Computed values

KDySiO4 [Pnma]
functional: r2SCAN
average volume per atom: 14.4 A^3/atom

YAu3 [Pmmn], (021) surface
functional: r2SCAN
E_surf: 0.95 J/m2

Hf₂GeSi(001) surface [Pmma]
functional: r2SCAN
E_surf: 1.14 J/m2

ScIn7O12 [C2/c]
functional: r2SCAN
calculated density: 6.66 g/cm^3
formation energy with respect to competing phases: 14 meV/atom
E_coh per atom: 4.83 eV atom⁻¹

Mg₂RhAgSb₂(110) surface [I4̄2d]
functional: the study of adsorption in HSE06+D4 (starting from r²SCAN+rVV10's structures)
H* adsorption energy ΔE_ads (hybrid DFT, HSE06+D4): -0.46 eV

Ti₆GaC(32̄1̄2) surface [R3̄]
functional: r2SCAN
E_ads(F) from r2SCAN: -2.79 eV

CsB₂C₄N [C2/c]
functional: r²SCAN+rVV10
bulk modulus: 100 GPa

L12 NiPt3 [Pm-3m]
functional: r2SCAN
shear modulus G: 95 GPa
Young's modulus: 254 GPa

Mo₂GaN [P6₃/mmc], neutral vacant gallium site, Ga-rich
functional: r2SCAN
formation enthalpy: 0.81 eV

Zr13Hg6N8 [P-3m1], (0001) surface
functional: r2SCAN
remark: on (0001), nearest to Hg
DFT-r2SCAN reaction barrier for H₂O dissociation starting from the free molecule and clean surface: 1.07 eV
dissociation barrier of adsorbed H₂O (r2SCAN): 1.34 eV
r2SCAN transition-state energy for H₂O dissociation: 1.07 eV

AcP (actinium phosphide) [Fm3̄m]
functional: HSE06
net magnetic moment μ: 0.00 μB/atom

ZnI₂ (zinc iodide) [I4₁/acd]
functional: r²SCAN+rVV10
net magnetic moment μ: 0.00 μB/atom

CuMgBeInTe₄ [I4̄], hydrogen in an interstitial position
functional: the study of a defect (r²SCAN+rVV10, against HSE06's band edges)
defect formation energy (DFE) with EF at the center of the band gap, under defect-favoring growth conditions: 1.64 eV

ScCoGe [Pnma]
functional: HSE06
remark: the magnetic order is undecided
highest magnetic moment on any atom: 1.79 μ_B
μ_0M_s: 0.00 T
min(E_non-FM) − EFM: -38 meV per magnetic atom

Rb₂TiO₃ (rubidium metatitanate) [P1̄]
functional: r2SCAN
computed direct gap Eg^dir: 4.02 eV

SrB₂C₂ [I4/mcm]
functional: r2SCAN
formation energy: -0.37 eV atom⁻¹

Zn2Be2Se3S [C2]
functional: r2SCAN
computed band-gap energy: 3.10 eV

Ca₄V₂O₉ [P2₁/c]
functional: r²SCAN+U
net magnetic moment μ: 0.00 μB/atom

Al₂VTe₄ [Cmmm]
functional: r²SCAN+rVV10
formation energy: -0.51 eV atom⁻¹

SrSc₃HfInCON(010) surface [Cmcm]
functional: r2SCAN
E_surf: 0.35 J/m2

CsK₃Ba₈O₁₀(0001) surface [P3̄m1]
functional: band alignment in G0W0 (on r²SCAN's bands)
IP (G0W0): 2.34 eV
electron affinity χ of the lowest-energy surface from G_0W_0: -0.19 eV

cubic spinel zinc germanate [Fd3̄m], hydrogen in an interstitial position
functional: a hydrogen-like model (on r²SCAN's band mass)
remark: a hydrogen-like estimate
EC − ED of interstitial hydrogen (DD-RSH-CAM): 0.03 eV
deepest defect level from the nearest band edge (DD-RSH-CAM): 0.03 eV

Ti₈Mo₃N₁₂ [C2/m]
functional: r2SCAN
net magnetic moment μ: 0.00 μB/atom

ZnAl₂SnAs₄ [I4̄2m]
functional: HSE06
average volume per atom: 24.1 A^3/atom

Hf₂ZrC₃ [P3̄m1]
functional: r2SCAN
bulk modulus: 240 GPa

Pb₁₂O₁₇ [P1]
functional: r2SCAN
shear modulus G: 14 GPa
Young's modulus: 38 GPa

Ir₆InSn₂B₃ [Pmma]
functional: r2SCAN
formation energy: -0.05 eV atom⁻¹

K₂VSbSe₂S₃ [P2₁/m]
functional: r²SCAN+rVV10
computed band-gap energy: 1.69 eV

Th₅Bi₃(0001) surface [P6₃/mcm]
functional: r2SCAN
r²SCAN adsorption energy E_ads of molecularly adsorbed CH₄: -0.14 eV

NaSr₁₅Ir₈Ta₈O₄₈ [P1]
functional: r2SCAN
computed band-gap energy: 0.51 eV

MgZnTaN₃ [Cc]
functional: HSE06
computed direct gap Eg^dir: 4.05 eV
calculated density: 6.68 g/cm^3
formation energy with respect to competing phases: 31 meV/atom

Mg₃WO₆ [R3]
functional: HSE06
average volume per atom: 10.5 A^3/atom